{"formula": "Cu₂NiSiO₅", "sg": "C2/c", "xc": "r2SCAN+U", "shear modulus [GPa]": 39, "Young's modulus [GPa]": 104}
{"formula": "CdZn₄Se₄S", "sg": "I4̄", "case": "temperature: 300", "xc": "Boltzmann equation in r2SCAN", "mean lattice thermal conductivity at 300 K by the Boltzmann equation in r2SCAN [W/(m K)]": 7.64, "lattice thermal conductivity in r2SCAN at 300 K in the worst direction [W/(m K)]": 7.30, "ratio of the lattice thermal conductivity in r2SCAN at 300 K in the best direction to that in the worst": 1.07, "mean width of the phonons, as a share of their frequency, in r2SCAN at 300 K [%]": 1.4, "share of the lattice thermal conductivity that is tunnelling between modes at 300 K by the Boltzmann equation in r2SCAN [%]": 1.68}
{"formula": "chalcostibite CuSbS2", "sg": "Pnma", "case": "temperature: 600, bands: hse06, doping: 19", "xc": "Boltzmann transport at a constant relaxation time (r2SCAN's bands fitted to HSE06's, with spin-orbit coupling)", "Seebeck coefficient with 10¹⁹ holes per cm³ at 600 K from the bands alone [μV/K]": 532, "conductivity mass with 10¹⁹ holes per cm³ at 600 K [mₑ]": 1.92, "complexity factor with 10¹⁹ holes per cm³ at 600 K": 2.1, "peak power factor with holes at 600 K for 10 fs [μW/(cm K²)]": 36.1, "peak power factor with holes at 600 K for 10 fs along the best axis [μW/(cm K²)]": 67.0, "ratio of the best axis's peak power factor with holes at 600 K to the worst axis's at that doping": 3.6}
{"formula": "Co₃(C₂O₄)(SeO₃)₂", "sg": "C2/m", "case": "gap: HSE06, wavelength: 193, thickness: 500", "xc": "r2SCAN+rVV10 with independent particles and HSE06's gap", "spread of the onset of absorption between polarisations [eV]": 0.06, "absorption coefficient at 193 nm [per μm]": 42.63, "limiting solar efficiency of a film 500 nm thick [%]": 1.8, "electronic permittivity by independent particles": 3.63, "Abbe number": 22.8}
{"formula": "LaTiO₂N", "sg": "I2₁2₁2₁", "xc": "HSE06+D3", "net moment [μB/atom]": 0.00}
{"formula": "ScHf", "sg": "P6̄m2", "xc": "r2SCAN meta-GGA", "density [g/cm³]": 8.00, "energy above competing phases [meV/atom]": 39, "cohesive energy [eV/atom]": 5.16, "states at Fermi level [per eV per atom]": 1.12}
{"formula": "ZrCuGe", "sg": "Pnma", "xc": "r2SCAN meta-GGA", "resistivity at 300 K of a square wire 8 nm wide in r2SCAN, with any correction for spin-orbit coupling [μΩ cm]": 37.0, "Drude lifetime of the electrons at 300 K in r2SCAN, with any correction for spin-orbit coupling [fs]": 14.4, "phonon-limited resistivity at 77 K by Ziman's formula in r2SCAN, with any correction for spin-orbit coupling [μΩ cm]": 5.07, "plasma energy in r2SCAN, with any correction for spin-orbit coupling [eV]": 3.14, "rise of the phonon-limited resistivity with temperature at 300 K in r2SCAN, with any correction for spin-orbit coupling [% per K]": 0.364, "ratio of the highest to the lowest resistivity by direction": 2.03}
{"formula": "BiCoTeO6", "sg": "P-31c", "xc": "r2SCAN+U", "bulk modulus [GPa]": 160}
{"formula": "VPd3", "sg": "Pm-3m", "case": "(211) surface", "xc": "r2SCAN meta-GGA", "work function [eV]": 4.49}
{"formula": "CuBe2GaS4", "sg": "I-42m", "xc": "r2SCAN meta-GGA", "lattice thermal conductivity along a at 300 K by the Boltzmann equation in r2SCAN [W/(m K)]": 21.30, "lattice thermal conductivity along b at 300 K by the Boltzmann equation in r2SCAN [W/(m K)]": 21.30, "lattice thermal conductivity along c at 300 K by the Boltzmann equation in r2SCAN [W/(m K)]": 17.57, "free path beyond which half of the heat is carried at 300 K by the Boltzmann equation in r2SCAN [nm]": 174.8, "mean lattice thermal conductivity with one isotope of each element at 300 K by the Boltzmann equation in r2SCAN [W/(m K)]": 20.51, "share of the heat-carrying phonons' scattering that is by four-phonon collisions at 300 K by the Boltzmann equation in r2SCAN [%]": 10.5}
{"formula": "MgAl₂", "sg": "Fd3̄m", "case": "spin-orbit: if heavy", "xc": "r2SCAN with the coupling to phonons", "Sommerfeld coefficient γ in r2SCAN, with any correction for spin-orbit coupling [mJ/(mol K²)]": 3.52}
{"formula": "Fe₁₁TiO₁₆", "sg": "Pnnm", "xc": "r2SCAN+U", "computed Kane energy of the transition across the least direct gap [eV]": 0.01, "computed height of the onset of absorption above the band gap [eV]": 0.35, "birefringence at 589 nm": 0.061, "refractive index at 589 nm": 2.60}
{"formula": "Ti₂V₃C₄", "sg": "C2/m", "xc": "linear response in r2SCAN", "electron-phonon coupling λ": 0.41}
{"formula": "(100) spinel MgIn₂S₄ surface", "xc": "r2SCAN meta-GGA", "remark": "may be polar", "surface energy [J/m2]": 0.76}
{"formula": "Li₂InAlTe₄", "sg": "I4̄", "xc": "G0W0@r2SCAN (with r2SCAN's spin-orbit coupling added)", "computed least direct gap by G0W0 with spin-orbit coupling [eV]": 2.97, "computed excess of the least direct gap over the band gap by G0W0 with spin-orbit coupling [eV]": 0.06}
{"formula": "Li3SbS4", "sg": "Pmn21", "xc": "r2SCAN meta-GGA", "electronic permittivity by r2SCAN": 4.12}